{"compound": "corundum (aluminium oxide)", "system": "magnesium–carbon defect pair (Mg_Al–C_O), charge 0, spin 1/2, about C1 symmetry, nucleus: Al with 6 O at 1.83 to 1.98 Å, 2.88 Å from the atom with the most spin", "method": "r2SCAN on HSE06 geometries", "remark": "the isotropic part lacks core polarization", "²⁷Al Fermi contact coupling A_iso [MHz]": 19.9, "²⁷Al anisotropic hyperfine constant b (A∥ = a + 2b) [MHz]": 1.70}
{"compound": "2H-aluminium nitride", "system": "scandium–hafnium defect pair (Sc_Al–Hf_Al), charge 0, spin 1/2, about C1 symmetry, nucleus: Al with 4 N at 1.84 to 1.91 Å, 3.14 Å from the atom with the most spin", "method": "DD-PBE0 on HSE06 geometries", "remark": "the isotropic part lacks core polarization", "²⁷Al Fermi contact coupling A_iso [MHz]": 16.9, "²⁷Al anisotropic hyperfine constant b (A∥ = a + 2b) [MHz]": 0.81}
{"compound": "rutile tin(IV) oxide", "system": "antimony–aluminum defect pair (Sb_Sn–Al_Sn), charge +1, spin 1/2, about C1 symmetry, nucleus: Al with 6 O at 1.85 to 2.12 Å, part of the defect, 2.12 Å from the atom with the most spin", "method": "hybrid DFT (HSE06)", "remark": "the isotropic part lacks core polarization", "²⁷Al Fermi contact coupling A_iso [MHz]": -12.0, "²⁷Al anisotropic hyperfine constant b (A∥ = a + 2b) [MHz]": 0.92}